Simulation summary

formula; system; functional; remark; result
gaseous IrI(CO)3⁺; doublet, cation of: tricarbonyliodoiridium; ωB97X-D3(BJ); -; "zero point energy (ZPE) 0.716 eV; lowest harmonic frequency 54 cm^-1; largest harmonic wavenumber 2322 cm^-1"
gaseous Ca(OH)2⁻; doublet, anion of: dihydroxocalcium; ωB97X-D3(BJ); -; "zero point energy (ZPE) 0.637 eV; lowest harmonic frequency 120 cm^-1; largest harmonic wavenumber 4006 cm^-1"
gaseous tBuF; name: tert-butyl fluoride; ωB97X-D3(BJ); -; zero point energy (ZPE) 3.379 eV
gaseous CdH2⁻; doublet, anion of: cadmium dihydride; ωB97X-D3(BJ); the ion is at best metastable; zero point energy (ZPE) 0.203 eV